At the r2SCAN + harmonic transition-state theory level, O vacancy in the vicinity of the a-In₃GaZn₂O₈/a-HfO₂ interface (0.8 Å into the amorphous HfO2 from interface 1, total charge +2, reaction: H in the O vacancy + H on a nearby anion → the vacancy + H2) (remark: one path at one site in one model; only H's modes are counted, with one too many at the saddle; no tunnelling; not checked against measurements) shows a deuterium kinetic isotope effect (kH/kD) for the backward reaction at 125 °C of 1.0 and a deuterium kinetic isotope effect (kH/kD) for the backward reaction at 400 °C of 1.0. According to r2SCAN + harmonic transition-state theory, a C dangling bond (backed by three Si) near the interface of Al2O3 on 4H-SiC(0001) (1.0 Å into the 4H-SiC from interface 2, the C face, (000-1), of 4H-SiC against Al2O3, total charge 0, reaction: among the atoms of C• + H2, a step that breaks C-H and Al-H and forms C-H, Al-H and Al-H) (remark: one path at one site in one model; a more direct path may be much lower; an end point may not be fully relaxed; more than one step, with one saddle converged; only H's modes are counted; no tunnelling; the same calculation in HSE06 missed its lab check) has a deuterium kinetic isotope effect (kH/kD) for the backward reaction at 125 °C of 2.5 and a deuterium kinetic isotope effect (kH/kD) for the backward reaction at 400 °C of 1.8. According to r2SCAN + harmonic transition-state theory, O vacancy in the vicinity of the a-InGaZnO₄/a-Al₂O₃ interface (2.4 Å into the amorphous InGaZnO4 from interface 1, total charge 0, reaction: the O vacancy + H2 → 2 H on its cations) (remark: one path at one site in one model; the H2 is bound to the site; may include a change elsewhere in the stack; only H's modes are counted, with one too many at the saddle; no tunnelling; not checked against measurements) has a deuterium kinetic isotope effect (kH/kD) for the backward reaction at 125 °C of 0.7 and a deuterium kinetic isotope effect (kH/kD) for the backward reaction at 400 °C of 0.8. At the r2SCAN + harmonic transition-state theory level, an unsaturated Ge bond with Ge_2Si back-bonds near the SiO₂/Si₀.₂₅Ge₀.₇₅(001) interface, Si₀.₂₅Ge₀.₇₅ being strain-free (0.5 Å into the Si0.25Ge0.75 from interface 2, total charge +1, reaction: Ge-H + H in a bond of the channel → bare Ge + H2) (remark: one path at one site in one model; only H's modes are counted; no tunnelling; the same calculation in HSE06 missed its lab check) shows a deuterium kinetic isotope effect (kH/kD) for the backward reaction at 125 °C of 2.6 and a deuterium kinetic isotope effect (kH/kD) for the backward reaction at 400 °C of 2.3. At the r2SCAN + harmonic transition-state theory level, oxygen atom at a regular site near the amorphous SiO₂/amorphous InGaZnO₄ interface (4.3 Å into the amorphous InGaZnO4 from interface 2, total charge +1, reaction: O-H → H on another O, sought towards the channel's middle) (remark: one path at one site in one model; the products have a lower arrangement; only H's modes are counted; no tunnelling; not checked against measurements) shows a deuterium kinetic isotope effect (kH/kD) for the backward reaction at 125 °C of 3.6 and a deuterium kinetic isotope effect (kH/kD) for the backward reaction at 400 °C of 2.4. According to r2SCAN + harmonic transition-state theory, an N dangling bond (backed by two Si and one Ga) near the interface of Si3N4 on the polar faces of Al0.25Ga0.75N (1.5 Å into the amorphous Si3N4 from interface 1, the metal face, (0001), of Al0.25Ga0.75N against Si3N4, total charge 0, reaction: N• + H2 → N-H + H) (remark: one path at one site in one model; the released atom ends up bonded, not free; more than one step, with one saddle converged; only H's modes are counted; no tunnelling; not checked against measurements) has a deuterium kinetic isotope effect (kH/kD) for the backward reaction at 125 °C of 8.9 and a deuterium kinetic isotope effect (kH/kD) for the backward reaction at 400 °C of 3.5. According to r2SCAN + harmonic transition-state theory, O vacancy in the vicinity of the a-In₃GaZn₂O₈/a-Al₂O₃ interface (6.7 Å into the amorphous In3GaZn2O8 from interface 2, total charge 0, reaction: the O vacancy + H2 → 2 H on its cations) (remark: one path at one site in one model; an end point may not be fully relaxed; more than one step, with one saddle converged; only H's modes are counted; no tunnelling; not checked against measurements) has a deuterium kinetic isotope effect (kH/kD) for the backward reaction at 125 °C of 1.9 and a deuterium kinetic isotope effect (kH/kD) for the backward reaction at 400 °C of 1.6. At the r2SCAN + harmonic transition-state theory level, an O vacancy near the interface of Hf₀.₅Zr₀.₅O₂/SiO₂ on the (001) surface of Si (4.6 Å into the amorphous Hf0.5Zr0.5O2 from interface 2, the first interface of SiO2 with Hf0.5Zr0.5O2, total charge +1, reaction: H in the O vacancy → the vacancy + H on a nearby anion) (remark: one path at one site in one model; an end point may not be fully relaxed; the end differs between HSE06 and r2SCAN; only H's modes are counted; no tunnelling; not checked against measurements) shows a deuterium kinetic isotope effect (kH/kD) for the backward reaction at 125 °C of 4.4 and a deuterium kinetic isotope effect (kH/kD) for the backward reaction at 400 °C of 2.6.